First-principles data

| compound | symmetry | case | theory | remark | result |
|---|---|---|---|---|---|
| clean AlN(10-10) surface | - | ordered monolayer of the alcohol C10H5F17O (R-OH → RO* + H*, R = 1H,1H,2H,2H-perfluorodecyl, H* on a surface anion), Γ = 2.16 molecules nm⁻², 1/cell | rev-vdW-DF2 | this kind of calculation missed its lab check; such tilts were far too large | tilt of the tails from the surface normal 61 degrees |
| reaction 29 NiSi(s) + Ni(EtCp)2(g) → 15 Ni2Si(s) + 14 SiC(s) + 9 H2(g) | - | - | RPBE//rev-vdW-DF2 | this method missed its lab check, putting depositions too far uphill | electronic reaction energy -0.19 eV; reaction free energy with each gas at 1 bar (200 °C) -5.87 eV; reaction free energy with each gas at 1 bar (300 °C) -6.67 eV; reaction free energy with each gas at 1 bar (400 °C) -7.44 eV |
| Si–N bond-breaking reaction of Si(NHSiH3)F2-NHSiH3 (a cluster representing silicon nitride) with HF and HCl in water | - | 3 additional explicit water molecules, 1 M preassociated etchant, associative pathway | ωB97M-V/SMD//B3LYP-D4 | this method missed its lab check | Gibbs energy of the third transition state relative to the separated reactants (Si-O forms, 25 °C) -11.9 kJ/mol; Gibbs energy of the fourth intermediate relative to the separated reactants (adduct, 25 °C) -82.7 kJ/mol; Gibbs energy of the fourth transition state relative to the separated reactants (H transfer, 25 °C) -67.2 kJ/mol; Gibbs energy of the fifth intermediate relative to the separated reactants (adduct, 25 °C) -68.6 kJ/mol; Gibbs energy of the fifth transition state relative to the separated reactants (Si-N breaks, 25 °C) -25.6 kJ/mol; Gibbs energy of the product complex relative to the separated reactants (25 °C) -79.0 kJ/mol |
| amorphous In-Ga oxide (In:Ga = 2:1) | - | H atom (of a hydroxyl; nearest O at 0.985 and 1.84 Å; its O has In at 2.13 Å (which has 6 O), In at 2.16 Å (6 O)) at interstitial H (charge +1; as a hydroxyl; nearest metals In at 2.5 Å, In at 2.6 Å, In at 2.7 Å, In at 2.7 Å and Ga at 3.2 Å) | HSE06 on r2SCAN geometries | such values missed their lab check, which had only other elements; a learned potential made the glass | quadrupole coupling C_Q of ²H 0.234 MHz; field-gradient asymmetry η 0.05 |
| gaseous AuC10H17N2 in the saturated vapor over solid Au2(C10H17N2)2 (C10H17N2 has SMILES CC1(C)CC2CC(C)(C)[N-]C2=N1) | - | molecular lattice, primitive orthorhombic, sp. gr. Pbca, Z = 4 | rev-vdW-DF2 | this method missed its lab check on differences between like compounds; melting and decomposition are ignored; this method overstates metal-organics' vapor pressures, on average over tenfold; this functional's sublimation energies depend on the pseudopotentials | mole fraction (at the temperature where the vapor pressure is 1 Torr) 1.1e-17 |
| Ga dangling bond (backed by three N) with added SH near the interface of HfO2 on GaN(0001) | - | in the GaN, 0.7 Å away from interface 1 with HfO2, gallium face (0001) | HSE06 | one site in one model; its depth differs with its charge | net spin moment (charge state +1) 1 μB; largest Hirshfeld spin of one atom, on S (charge state +1) 0.51 μB |
| HI* → H* + I* on CH2CHCH2-precovered Ru(0001) (2.9 CH2CHCH2/nm²) | - | surface cell area 1.02 nm² | RPBE//rev-vdW-DF2 | the reactant is unbound in this method, so this means little | activation barrier from the adsorbed reactant 0.00 eV |
| vitreous Nb2O5 | - | reaction Nb-O + CH3OH → Nb-OCH3 + H-O of one molecule with one Nb-O bond, lowest identified by screening such bonds | PBE0-D3(BJ) on r2SCAN+rVV10 geometries | barely checked against measurements; a learned potential made the glass; probably about 0.2 eV too low, to judge by coupled cluster on molecules; the search is unsure in glasses with a metal; the attacked bond doesn't fully break | transition-state energy (relative to the free gas and the empty glass) -0.38 eV |
| H-covered Ge(001)-2×1 | - | reaction SnCl4(g) + H* → SnCl3* + HCl(g) (exchange with a surface group; the two bonds swap partners) at a surface Sn atom next to Ge, 2.56 nm² cell | r2SCAN+rVV10 | - | Sn-Sn distance at the transition state (a bond that the reaction forms) 3.13 Å; Cl-H distance at the transition state (a bond that the reaction forms) 1.82 Å; Sn-Cl distance at the transition state (a bond that the reaction breaks) 2.72 Å; Sn-H distance at the transition state (a bond that the reaction breaks) 2.01 Å; lower bound on the transition state's imaginary frequency 839 cm-1 |
| amorphous Ga-Zn oxide (Ga:Zn = 1:2) | - | O atom (bonded to 3 Ga; 2.47 Å from the defect) at an O vacancy holding one H (charge -1; as H on metal; the missing O was bonded to 1 Ga and 2 Zn; nearest metals Zn at 1.3 Å, Zn at 2.0 Å, Ga at 2.7 Å, Ga at 3.2 Å and Ga at 3.4 Å) | r²SCAN | not checked against measurements; a learned potential made the glass; metals trap two of the electrons, and in HSE06 such forms are almost never as stable as charge +1; without the cell's charged background, about 0.2 eV higher per unit of positive charge; with the core hole its sign may differ | initial-state O 1s binding-energy shift (relative to its element's mean in the defect-free film) 0.39 eV; initial-state O 1s binding-energy shift (relative to the same atom without the defect) -0.28 eV |
| Al3Sc (scandium trialuminide) | No. 221 | L1₂ structure, shear on (111) along [-1-12], all other stresses relaxed | r²SCAN | past the first instability in r2SCAN | strain energy (at 21% shear strain) 154.6 meV/atom; strain energy (at 24.5% shear strain) 197.6 meV/atom; strain energy (at 28% shear strain) 242.7 meV/atom; strain energy (at 31.5% shear strain) 289.3 meV/atom; strain energy (at 35% shear strain) 335.8 meV/atom |
| initially bare monoclinic ZrO2(-111), after adsorbing 10.5 HBr per nm² | - | removal of one surface atom as H2O(g), 1.33 nm² cell | RPBE//r2SCAN+rVV10 | not checked against measurements; a rebuilt layer, which a real surface needn't reach; an upper bound | removal energy (at the easiest site found, with any ligands taken from the surface) -0.35 eV |
| acidic Si–O hydrolysis (cluster: Si(OH)F2-OSiH3, model for: SiO2, etchant: aq. H3O⁺) | - | associative attack at 1 molar etchant, with 4 more water molecules included explicitly | LC-ωPBE-D3(BJ)/SMD//B3LYP-D4 | this method missed its lab check; probably too high, as the hydronium must stay beside the bond | Gibbs energy of the product complex relative to the separated reactants (25 °C) 42.7 kJ/mol |
| single Se atom on free-standing graphene with a divacancy whose 4 edge carbons are substituted by N | - | TS geometry for crossing the membrane | rev-vdW-DF2 on r2SCAN+rVV10 geometries | the top is no saddle, but the path's highest minimum; the spin state depends on the k-mesh | net spin moment 0.67 μB |
| dimerized Si0.5Ge0.5(100)-(2×1) with all dimer atoms singly capped by hydrogen | - | etch step (*Ge)2(*SiH)Ge• + CF4(g) → (*Ge)2(*SiH)GeF + CF3(g) (the dangling bond taking F from CF4), 1.22 nm² surface cell | rev-vdW-DF2//r2SCAN+rVV10 | r2SCAN+rVV10 missed its lab check on barriers; one random arrangement of the alloy; semilocal DFT tends to lower or remove radicals' barriers | activation barrier (from the adsorbed state) 1.28 eV; transition-state energy (relative to the separated reactants) 1.12 eV; reverse barrier (from the adsorbed products) 0.61 eV; overall barrier (largest rise from any state to a later one, desorption included) 1.28 eV |
| antipolar Pbca phase of ZrO2 with 3.12% cation-site Sc and 1.56% anion-site H substitution | - | stress-free, Zr31ScO63H SQS supercell, one configuration | r²SCAN | not checked against measurements | energy relative to the polar Pca21 phase -8.8 meV per formula unit |
| Li-Ti co-doped wurtzite GaN with 4.17% Li and 8.33% Ti on the cation sites | - | stress-free, one Ga42Ti4Li2N48 SQS, homogeneous ferroelectric reversal along the path through the layered-hexagonal nonpolar reference | LDA | not checked against measurements | switching barrier 364.5 meV per formula unit; energy of the reversed state relative to the start, with the dopants left in place -5.3 meV per formula unit; spontaneous polarization (half the charge switched along c) 134.4 μC/cm² |
| IrO2 | P42/mnm | dissolved In, rich limits set by the pure elements or spontaneous vacancies, ignoring other compounds | optB86b-vdW on r2SCAN geometries | the same calculation in r2SCAN missed its lab check | equilibrium activation energy of diffusion by Ir vacancies, from its most stable site (Ir-rich) 7.53 eV; equilibrium activation energy of diffusion by Ir vacancies, from its most stable site (O-rich) 4.69 eV |
| Mg+Mo co-substituted GaN in the zinc blende structure (cation site fractions: Mg 6.25%, Mo 2.08%) | - | stress-free, Ga44Mg3MoN48 SQS supercell, one configuration | PBEsol | not checked against measurements | lattice constant a 4.517 Å |
| amorphous InGaZnO_x (In/Ga/Zn molar ratio 10/1/1) | - | In atom (bonded to 5 O at 2.11 to 2.33 Å), pristine structure from quench run 6 | LAK on r2SCAN geometries | such values missed their lab check, which had only other elements; a learned potential made the glass; the sign means little, as η is near 1 | quadrupole coupling C_Q of ¹¹⁵In 172 MHz |
| hexagonal lanthanum sesquioxide | - | H interstitial paired with an Y-on-La substitution, charge 0, spin 1/2, about Cs symmetry, nucleus: O with 4 La at 2.36 to 2.44 Å and 1 H at 2.45 Å, 2.45 Å from the atom with the most spin, mean of 2 alike | HSE06 | this charge is never the stable one | isotropic ¹⁷O hyperfine coupling a -12.1 MHz; axial ¹⁷O hyperfine coupling b (A∥ = a + 2b) -10.3 MHz; quadrupole coupling eQVzz/h of ¹⁷O -0.48 MHz; field-gradient asymmetry η 0.70; net spin on the atom (in its Voronoi cell) 0.057 electrons; net s spin on the atom (in its PAW sphere) 0.002 electrons |
| (0001)-oriented wurtzite-phase ZnO, surface-hydroxylated to 5.6 bridging OH groups/nm² | - | adsorbed product of the step O-Sn(iPr)(NMe2)2* + H2O → O-Sn(iPr)(NMe2)(OH)* + HNMe2 (earlier: Sn(iPr)(NMe2)3 binds at O-H and loses NMe2 as HNMe2), coverage 0.92 × 10¹⁴ cm⁻² | r2SCAN on r2SCAN+rVV10 geometries | the slab has an unscreened polarization field; the product may have lower forms | shift of the vacuum level by the adsorbate (relative to the adsorbate-free surface) 1.17 eV |
| elementary step Mo(CO)5* → Mo(CO)4* + CO* over Mo/Si-terminated MoSi2(110) (tetragonal phase) | - | - | optB88-vdW//rev-vdW-DF2 | this method puts whole depositions too far uphill; a pose with a barely broken bond is lower; a ligand is bound by another atom than usual | reaction energy (each species adsorbed separately) -1.26 eV |
| beta-trisilicon tetranitride | - | Re-on-Si substitution, charge +1, spin 1, about Cs symmetry, nucleus: Re with 4 N at 1.85 to 1.94 Å, part of the defect and with the most spin | r2SCAN on HSE06 geometries | - | net spin on the atom (in its Voronoi cell) 1.299 electrons |
| hydroxylated rutile SnO2(110), with 4.7 terminal OH and 4.7 bridging OH per nm² | - | surface O atom (bonded to 2 Sn, and to Ga of the adsorbate; 0.7 Å below the adsorbate-free surface's top heavy atom) beside the adsorbed product of the step O-H* + GaEt3 → O-GaEt2* + C2H6, coverage 0.78 per nm² | r2SCAN+rVV10 | the product may have lower forms | shortest bond length O-Sn 2.05 Å; longest bond length O-Sn 2.06 Å; bond length O-Ga (to the adsorbate) 1.95 Å |
| added boron atom in amorphous WN | - | one cell, ground-state site, nearest neighbors W at 2.05, 2.13, 2.29, 2.30, 2.38 and 2.52 Å, without ZPE correction | RPBE on rescaled r2SCAN geometries | not checked against measurements; a most stable site has a host atom moved to another place, and a lower one may have been missed; a learned potential made the glass | solution energy at the most stable site (per atom, from α-rhombohedral B) -0.29 eV |
| amorphous InGaZnO4 | - | In atom (bonded to 5 O; 3.72 Å from the defect) at an O vacancy with one H 2.3 Å away (charge -1; as H on metal; the missing O was bonded to 1 In and 2 Ga; the metals nearest to the vacant site are Ga at 1.5 Å, Zn at 1.6 Å, Zn at 2.3 Å, Ga at 2.5 Å and Ga at 3.0 Å) | LAK on r2SCAN geometries | such values missed their lab check, which had only other elements; a learned potential made the glass; metals trap two of the electrons, and in HSE06 such forms are almost never as stable as charge +1 | quadrupole coupling C_Q of ¹¹⁵In 275 MHz |
| clean RuAl(110) surface | - | ordered monolayer of the alcohol C18H38O (R-OH → RO* + ½ H2, R = octadecyl), Γ = 3.19 molecules nm⁻², 2/cell | optB88-vdW on rev-vdW-DF2 geometries | this kind of calculation missed its lab check; r2SCAN+rVV10's magnetism here may be an artefact; such changes were mostly too negative; noisy by about 0.05 eV | change in work function on coating -1.55 eV |
| a-InGaO (In:Ga = 3:1) | - | O atom (bonded to 2 In and 1 Ga; 4.00 Å from the defect) at an O vacancy (charge +2; the missing O was bonded to 2 In and 1 Ga; nearest metals In at 2.3 Å, Ga at 2.3 Å, In at 2.4 Å, Ga at 3.2 Å and In at 3.4 Å) | r²SCAN | not checked against measurements; a learned potential made the glass; includes a lasting rearrangement of the glass; without the cell's charged background, about 0.2 eV higher per unit of positive charge; with the core hole its sign may differ | initial-state O 1s binding-energy shift (relative to its element's mean in the defect-free film) 0.04 eV; initial-state O 1s binding-energy shift (relative to the same atom without the defect) 0.12 eV |
| V_Ge near the interface of HfO2 over SiO2 on Si0.75Ge0.25(001) biaxially strained to Si | - | 3.1 Å into the Si0.75Ge0.25 from interface 4, the lower (001) face of Si0.75Ge0.25 against SiO2, site bonded to 2 Ge + 2 Si | HSE06 | one site in one model | net spin moment (charge state -2) 0.00 μB; shortest distance across the vacancy, Si-Ge (charge state -2) 2.65 Å |
| a-HfO2/a-Al2O3 stack | - | O atom (bonded to 3 Al at 1.75 to 1.95 Å; 2.4 Å from the defect's centre; 4.5 Å into the amorphous Al2O3 from the other interface) at interstitial H (charge -1; 4.7 Å into the amorphous Al2O3 from the interface) in a stack | HSE06 | one small model of the interface | intrinsic-atomic-orbital (IAO) charge of O (ground state) -0.90 e |
| CH3CNC(CH2)CH2* → CH2C(CH2)NCCH2* + H* on Co/Si-terminated CoSi2(110) | - | - | r2SCAN+rVV10//rev-vdW-DF2 | the same calculation in rev-vdW-DF2 missed its lab check; the surface itself rearranges | activation barrier from the adsorbed reactant 0.51 eV |